DFT results

With DFT-r2SCAN, we obtain for substitutional Pt on the Zn site (Pt_Zn) in wurtzite ZnO in No. 186 (total magnetic moment 2 μB for q = +2 and 1 μB for q = +1) (remark: the spin is unsure; such energies were too low in their lab check) a classical (Franck-Condon) emission energy for radiative electron capture at charge +2 of 0.48 eV and an E_opt (vertical), hole photoionization to the valence band from charge +2 of 0.78 eV.